Calculated properties

Crystal, Space group, System, Functional, Remark, Result, observed
V_O+NH near the interface of amorphous La2O3 on amorphous SiO2, -, at a depth of 1.8 Å in amorphous La2O3 from interface 1, hybrid DFT (HSE06), one site in one model; a nearby site is lower; a lower state of another sort isn't counted; not checked against measurements, "NH-radical binding energy (bound if >0), q = +1 before and after binding 3.49 eV", -
NbB2, P6/mmm, -, RPBE on rescaled r2SCAN geometries, -, formation enthalpy -0.72 eV/atom, formation enthalpy -246.9 kJ/mol (hexagonal)
the reaction CH2CHCCH* → CHCHCCH* + H* on Ir(100), -, -, harmonic transition-state theory on rev-vdW-DF2, this method missed its lab check on barriers, "log10(k_1/s⁻¹), forward step, T = 200 °C 11.1; log10(k_1/s⁻¹), forward step, T = 300 °C 11.4; log10(k_1/s⁻¹), forward step, T = 400 °C 11.7; log10 of the reverse rate constant in s⁻¹ at 300 °C, per site at unit coverages 7.6; log10 of the fraction of gas-phase collisions with the surface that lead to reaction at 300 °C 0.0", -
the reaction RhCl(CO)2* → Rh(CO)2* + Cl* on Rh(211) precovered with 7.5 NH per nm², -, 1.07 nm² cell, rev-vdW-DF2, "this method missed its lab check on clean surfaces' barriers; the layer rearranges into a higher form than its reference, and a lower one may exist", TS energy vs. gas-phase reactant -3.10 eV, -
"thermally driven ALD of Ru on Ru(10-15) with ruthenium 2,4-pentanedionate, Ru(C5H7O2)3, followed by O3", -, "doses: 10 Pa for 2 s then 100 Pa for 10 s, with 5 s purges, acac: acetylacetonate", a mean-field microkinetic model on optB88-vdW//rev-vdW-DF2 (worse than guessing on published processes), "this model missed its lab check; every site acts as a step edge in the model; the precursor already loosens a ligand as it lands; the model has no sink for the precursor's carbon, so any that stays limits growth; saturation is unsure, as dense layers rebuild the surface; self-limited growth", net Ru growth per cycle at 300 °C 3.1 atoms/nm², -
hafnon (hafnium(IV) silicate), -, "complex formed by an Al dopant on a Si site and a La dopant on a Hf site, charge -1, spin 1/2, about C1 symmetry, nucleus: O with 1 Si at 1.64 Å and 2 Hf at 2.13 to 2.27 Å, 2.59 Å from the atom with the most spin", PBEsol on HSE06 geometries, -, "¹⁷O A_iso -10.3 MHz; axial component of the ¹⁷O hyperfine tensor, (A∥ − A_iso)/2 -4.37 MHz; electric quadrupole interaction constant eQV_zz/h of O-17 3.04 MHz; N↑ − N↓ in the atom's Voronoi cell 0.026 electrons", -
diamond cubic Si, Fd-3m, "Y on Si's site, charge -1, Y relaxed off the site", PBEsol (partly with r2SCAN force constants) + T-matrix, "not checked against measurements; from a small supercell, whose images affect the defect strongly; rough, as it relaxed to another structure than r2SCAN's; that move may be an artifact of one k-point; rough, as its distortion may be an artifact of one k-point", lowest phonon scattering resonance frequency (sharp or broad) from phase-shift analysis 1.5 THz, -
hexagonal gallium mononitride, -, "complex formed by a B dopant on a Ga site and a Mn dopant on a Ga site, charge +2, spin 1, about Cs symmetry, nucleus: B with 3 N at 1.53 Å, part of the defect, 3.64 Å from the atom with the most spin", DD-PBE0 on HSE06 geometries, -, ¹¹B Fermi contact term A_iso -0.14 MHz; A_dip(¹¹B) (A∥ = A_iso + 2A_dip) 0.53 MHz; e²qQ/h for ¹¹B 3.58 MHz; N↑ − N↓ in the atom's Voronoi cell 0.002 electrons, -
amorphous indium-gallium oxide (3:1 In:Ga), -, "O atom (bonded to 2 In and 1 Ga; to 3 In and 1 Ga without the defect; 2.75 Å from the defect) at an O vacancy holding one H (charge +1; as H on metal; the missing O was bonded to 3 In and 1 Ga; nearest metals In at 2.1 Å, In at 2.1 Å, Ga at 2.4 Å, In at 2.6 Å and In at 3.6 Å)", HSE06 on r2SCAN geometries, such values missed their lab check; a learned potential made the glass, ¹⁷O quadrupole coupling constant (C_Q) 2.99 MHz, -
hydroxylated m-ZrO2(-111) (4.5 μ-OH per nm²), -, "band of the Zr-O stretch of O bonded to Hf and Zr (mixed with the antisymmetric Zr-O stretch of O bonded to Hf and three Zr; one mode per cell) at the reacting site before the step O-HfCl3* + H2O → O-HfCl2(OH)* + HCl (earlier: HfCl4 binds at O-H and loses Cl as HCl), cell area 1.3 nm²", DFT-PBEsol, "not checked against measurements; less sure, as it couples to atoms that were held; rough, from few k-points", "infrared band strength per cell, summed over the two in-plane axes 420 km/mol", -
monoclinic InGaZnO4 (indium gallium zinc oxide), P2/m, "complex formed by a Mg dopant on a Zn site and a W dopant on an In site, Ga and Zn ordered in rows, charge +2, spin 1/2, on the In site with 6 O at a mean 2.19 Å, about C1 symmetry, nucleus: Ga with 5 O at 1.85 to 2.11 Å, 3.63 Å from the atom with the most spin", DD-PBE0 on HSE06 geometries, sensitive to the k-mesh, e²qQ/h for ⁶⁹Ga 22.1 MHz; N↑ − N↓ in the atom's Voronoi cell 0.003 electrons, -
amorphous indium-zinc oxide (5:1 In:Zn), -, "O atom (neighbours Zn at 1.92 Å (which has 4 O), In at 2.04 Å (4 O), In at 2.04 Å (5 O); 2.53 Å from the defect) at interstitial H (charge -1; as H on metal; nearest metals In at 1.9 Å, In at 2.0 Å, In at 2.9 Å, Zn at 3.1 Å and Zn at 3.4 Å)", LAK ΔSCF on r2SCAN geometries, "not checked against measurements; a learned potential made the glass; usually not the lowest form at this charge; without the cell's charged background, about 0.2 eV higher per unit of positive charge", O 1s core-level binding energy shift relative to the O average in the defect-free film -0.52 eV, -
ZB gallium monoarsenide, -, "complex formed by a B dopant on a Ga site and the H interstitial, charge 0, spin 1/2, about C3v symmetry, nucleus: As with 4 Ga at 2.44 to 2.46 Å, 3.74 Å from the atom with the most spin, mean of 3 alike", DD-PBE0 on HSE06 geometries, the isotropic part lacks core polarization, isotropic hyperfine coupling to arsenic-75 48.3 MHz; ⁷⁵As anisotropic hyperfine constant b (A∥ = a + 2b) 9.45 MHz, -
germanium-I, -, "substitutional Na impurity, charge state -3, Na relaxed off-center, resembling an interstitial–vacancy pair", DFT (r2SCAN), -, Na displacement from the ideal lattice site 1.11 angstrom, -
"wurtzite CdS, space group P6₃mc (No. 186), doped with Br at 2.78% of the S sites (5.5×10^20 cm^-3)", -, "neutral dopant repeated periodically, cell clamped at the dopant-free r2SCAN+rVV10 lattice, SO coupling ignored", HSE06 on r2SCAN geometries, not checked against measurements, Fermi level relative to the conduction band minimum 0.962 eV, -
"hydroxylated anatase TiO2(001), with 4.7 terminal OH per nm²", -, "Si atom (bonded to 2 N and 2 C) of intact adsorbed SiMe2(NMe2)2, coverage 0.78 per nm²", HSE06 ΔSCF on r2SCAN+rVV10 geometries, "not checked against measurements; the real surface's full reconstruction is left out; at best metastable, as a reacted form is lower", silicon 2p3/2 binding energy minus that of silicon bonded to 2 nitrogen and 2 carbon atoms in gaseous SiMe2(NMe2)2 0.22 eV, -
atomic I adsorbed on Si-terminated IrSi(011) (axes b < a < c) precovered with 4.4 PF3 per nm², -, surface cell area 1.57 nm², RPBE//rev-vdW-DF2, the same calculation in rev-vdW-DF2 missed its lab check on clean surfaces, E_ads (negative if bound) -1.27 eV; adsorption energy relative to that on the clean surface (positive = destabilized) 0.87 eV, -
Al(CH3)3 adsorbed on Al-terminated Al3Ta(110) precovered with 5.7 I per nm², -, 1.4 nm² cell, rev-vdW-DF2, "this method missed its lab check on clean surfaces; the layer rearranges into a higher form than its reference, and a lower one may exist; it may split as it lands; an adsorbed state may be short-lived; it binds differently on the clean surface", adsorption energy relative to that on the clean surface (positive = destabilized) 0.50 eV, -
layer of atomic F on the ferromagnetic Co(0001) surface, -, 10.5 at./nm² of F, BEEF-vdW on rescaled rev-vdW-DF2 geometries, "the same calculation in rev-vdW-DF2 missed its lab check on pure metals; metastable, as a structure with another adatom moved lies lower", "mean E_ads per F from HF(g) with release of ½ H2(g), negative for exothermic adsorption -0.39 eV", -
"bare NiSi(010), in the setting Pnma, whose b is the shortest axis", -, "Cl atom (bonded to Si of the surface; one of 2 alike) of intact adsorbed InCl3, coverage 0.89 per nm²", RPBE ΔSCF on r2SCAN+rVV10 geometries, "its lab check passed, but had no case like this; the thin slab distorts; the surface is metastable, as it has a lower form; partly dissociated, with a bond stretched by over 18%; at best metastable, as a reacted form is lower", Cl 2p3/2 core-level binding energy relative to E_F (calibrated against one experimental peak) 198.89 eV, -
I/Cu(111) at a coverage of 1.5 atoms/nm², -, "recoil ejection of CuI from the surface, collective kick of the CuI unit (shared ligands in) along the surface normal, outward, 9 Cu–Cu and 2 I–Cu bonds to the surface, Cu at −2.22 Å relative to the highest atom, 0.66 nm² cell, 0 K, one 5.343 eV trajectory", r2SCAN molecular dynamics, -, peak force opposing CuI ejection 1.78 eV/Å; CuI height relative to its initial position at maximum force 1.32 angstrom; angle of departure from the surface normal as the recoiling CuI comes clear 15 degrees; in-plane centre-of-mass kinetic energy of the CuI group as it comes free 0.02 eV; internal kinetic energy of CuI at the moment of escape 0.47 eV; substrate kinetic energy as CuI escapes from the surface 0.21 eV, -
"gallium dangling bond bonded to three N with Ge substituted for the gallium atom, near the interface of Si3N4 on the polar faces of GaN", -, "distance from interface 1 0.6 Å, within GaN, (0001) Ga-face in contact with Si3N4", DFT (r2SCAN), one site in one model; not checked against measurements, passivation reaction energy (negative if exothermic) exchanging atoms with Ge and α-Ga (Fermi level at mid-gap of GaN) 0.80 eV, -
4H-carborundum, -, "complex formed by antisite C on the Si sublattice and a P dopant on a Si site, 4H polytype, charge 0, spin 1/2, on the quasi-cubic site of Si and the quasi-cubic site of Si, about C1 symmetry, nucleus: C with 1 C at 1.56 Å and 3 Si at 1.89 to 1.95 Å, 1.56 Å from the atom with the most spin", hybrid DFT (HSE06), this charge is never the stable one, ¹³C Fermi contact term a -22.2 MHz; ¹³C anisotropic hyperfine parameter b (A∥ = a + 2b) 1.08 MHz; N↑ − N↓ in the atom's Voronoi cell 0.009 electrons; net s-electron spin within the atom's projector augmented-wave sphere -0.004 electrons; integrated p spin density inside the atomic PAW sphere -0.011 electrons, -
amorphous 1:3:2 indium-gallium-zinc oxide, -, "O atom (neighbours Ga at 1.81 Å (which has 4 O), Ga at 1.82 Å (4 O); 3.42 Å from the defect) at an O vacancy with one H 2.1 Å away (charge -1; as H on metal; the missing O was bonded to 1 In, 1 Ga and 1 Zn; the metals nearest to the vacant site are Zn at 1.5 Å, Ga at 1.6 Å, In at 2.4 Å, Ga at 3.1 Å and Zn at 3.3 Å)", DFT (r2SCAN), "not checked against measurements; a learned potential made the glass; the structure isn't a minimum in HSE06; metals trap two of the electrons, and in HSE06 such forms are almost never as stable as charge +1; without the cell's charged background, about 0.2 eV higher per unit of positive charge; with the core hole its sign may differ", O 1s BE shift (initial state only) vs. mean O BE of the defect-free film -0.78 eV; initial-state O 1s core-level binding energy shift relative to the same atom in the defect-free structure -0.35 eV, -